DFT results

amorphous SiO2 with 4.1 OH per nm², C atom (in a molecule with no bond to the surface; bonded to H and 2 O) of intact adsorbed HCOOH, coverage 0.69 per nm² / PBEsol ΔSCF on r2SCAN+rVV10 geometries (remark: its lab check passed, but had no case like this; one small patch, and a learned potential made the glass; the surface is metastable, as it has a lower form; less sure, as electrons probably drifted into a level that the hole pulls down) / C 1s binding energy (referenced to the vacuum level of the adsorbate-free surface, calibrated to one measured line): 295.33 eV
non-crystalline HfO2 carrying 6.7 OH per nm² of surface, C atom (bonded to 2 O and C) of intact adsorbed tBuCOOH, adsorbed at a surface density of 0.84 × 10¹⁴ per cm² / PBEsol ΔSCF on r2SCAN+rVV10 geometries (remark: its lab check passed, but had no case like this; one small patch, and a learned potential made the glass; at best metastable, as a reacted form is lower; less sure, as electrons probably drifted into a level that the hole pulls down) / C 1s binding energy (referenced to the vacuum level of the adsorbate-free surface, calibrated to one measured line): 293.34 eV